First-principles data

DFT (r2SCAN) run on Ba4AgTa3O12 in No. 229 finished: shear modulus of elasticity = 66 GPa, E-modulus = 171 GPa
DFT (r2SCAN) run on TaReIrAl in F-43m finished: shear modulus of elasticity = 147 GPa, E-modulus = 374 GPa
DFT (r2SCAN) run on ZrTaS in No. 129 finished: shear modulus of elasticity = 64 GPa, E-modulus = 163 GPa
DFT (r2SCAN) run on Ag7CdIn4 in No. 12 finished: shear modulus of elasticity = 25 GPa, E-modulus = 67 GPa
DFT (PBEsol) run on Zr7C2N6 in No. 212 finished: shear modulus of elasticity = 157 GPa, E-modulus = 382 GPa
r2SCAN+rVV10 run on CdSc7In8Te16 in No. 12 finished: shear modulus of elasticity = 24 GPa, E-modulus = 59 GPa
r2SCAN+rVV10 run on Li2Sn3O7 in No. 2 finished: shear modulus of elasticity = 49 GPa, E-modulus = 122 GPa
r2SCAN+rVV10 run on BaTh2N3F in No. 62 finished: shear modulus of elasticity = 29 GPa, E-modulus = 77 GPa
r2SCAN+rVV10 run on CsScTe3 in No. 63 finished: shear modulus of elasticity = 6 GPa, E-modulus = 15 GPa
DFT (r2SCAN) run on TiMoN2 in No. 59 finished: shear modulus of elasticity = 216 GPa, E-modulus = 532 GPa
r2SCAN+rVV10 run on CsZr4N5 in No. 166 finished: shear modulus of elasticity = 95 GPa, E-modulus = 239 GPa
r2SCAN+U run on Bi4W2TeO15 in No. 1 finished: shear modulus of elasticity = 59 GPa, E-modulus = 142 GPa
DFT (r2SCAN) run on ZrSn2O6 in No. 60 finished: shear modulus of elasticity = 84 GPa, E-modulus = 219 GPa
DFT (r2SCAN) run on Hf2TiNb4C5 in P3m1 finished: shear modulus of elasticity = 150 GPa, E-modulus = 372 GPa
DFT (r2SCAN) run on Mg2RhCu3 in P63/mmc finished: shear modulus of elasticity = 41 GPa, E-modulus = 110 GPa
r2SCAN+rVV10 run on scheelite SrWO4 in I41/a finished: shear modulus of elasticity = 37 GPa, E-modulus = 95 GPa
r2SCAN+rVV10 run on LiPd2ScTe2 in No. 115 finished: shear modulus of elasticity = 31 GPa, E-modulus = 83 GPa
r2SCAN+rVV10 run on SrSnF4 in P4/nmm finished: shear modulus of elasticity = 18 GPa, E-modulus = 46 GPa
r2SCAN+U run on monoclinic vanadium dioxide in No. 14 finished: shear modulus of elasticity = 100 GPa, E-modulus = 257 GPa
DFT (r2SCAN) run on palladium(II) selenide in No. 131 finished: shear modulus of elasticity = 14 GPa, E-modulus = 39 GPa
DFT (r2SCAN) run on Nb4N5 in No. 87 finished: shear modulus of elasticity = 172 GPa, E-modulus = 431 GPa
DFT (r2SCAN) run on Mn10AlSi9N20 in No. 82 finished: shear modulus of elasticity = 98 GPa, E-modulus = 252 GPa
DFT (r2SCAN) run on Ti2Al5Ge in No. 115 finished: shear modulus of elasticity = 99 GPa, E-modulus = 232 GPa
r2SCAN+rVV10 run on vanadium disulfide in No. 157 finished: shear modulus of elasticity = 32 GPa, E-modulus = 77 GPa
DFT (r2SCAN) run on ZnGa2GeAsP3 in No. 8 finished: shear modulus of elasticity = 54 GPa, E-modulus = 133 GPa
DFT (r2SCAN) run on Y4N2Po3 in No. 12 finished: shear modulus of elasticity = 18 GPa, E-modulus = 45 GPa
DFT (r2SCAN) run on CdZn3In4Ge4N12 in No. 1 finished: shear modulus of elasticity = 76 GPa, E-modulus = 198 GPa
r2SCAN+rVV10 run on Al7RuSi16O42(O2)3 in No. 1 finished: shear modulus of elasticity = 39 GPa, E-modulus = 96 GPa
DFT (r2SCAN) run on Ti2MnFe in Fm-3m finished: shear modulus of elasticity = 46 GPa, E-modulus = 110 GPa
r2SCAN+rVV10 run on Ba2MgH6 in P-3m1 finished: shear modulus of elasticity = 31 GPa, E-modulus = 73 GPa
r2SCAN+D4 run on PtGeSe4 in No. 10 finished: shear modulus of elasticity = 25 GPa, E-modulus = 63 GPa
DFT (r2SCAN) run on Pd6B in No. 15 finished: shear modulus of elasticity = 42 GPa, E-modulus = 116 GPa